First-principles data

## hexagonal tungsten carbide (P$\bar{6}$m2, #187), vacancy-assisted In migration, substitutional on the W site, paired with V_W
optB86b-vdW on r2SCAN geometries results
remark: not checked against measurements
binding energy of the solute–vacancy pair (positive values mean binding): 0.89 eV